We ran HSE06-D3(BJ)//r²SCAN+rVV10 on the reaction O-H* + CoCp(CO)2 → O-Co(CO)2* + CpH (CoCp(CO)2 = dicarbonyl(cyclopentadienyl)cobalt) on methyl-terminated amorphous SiO2 with residual OH (2.8 Si-CH3 and 1.4 OH per nm²), a model of SiOCH (1.45 nm² supercell) (remark: r2SCAN+rVV10 missed its lab check on barriers; one patch of a glass that a learned potential made; the slab may have a lower form) and found that its ETS − EIS, with the adsorbed state as initial state (IS) is 1.87 eV and its apparent activation energy relative to the separated reactants is 1.05 eV. When the etch step (*Si)GeI3 + HCl(g) → *SiH + GeI3Cl(g) (HCl breaking the last Ge-Si back bond) on Si(111) with one H on each top Si atom (1.15 nm² surface cell) is calculated with HSE06-D3(BJ)//r²SCAN+rVV10 with a ωB97M-V cluster correction (remark: r2SCAN+rVV10 missed its lab check on barriers; a lower path may exist), the forward activation barrier starting from the adsorbed reactant is 2.85 eV, the ETS relative to the separated reactants is 2.61 eV, the barrier for the reverse step, starting from the adsorbed products is 2.61 eV and the highest overall barrier between any state and a later state, with the desorption step counted is 2.85 eV.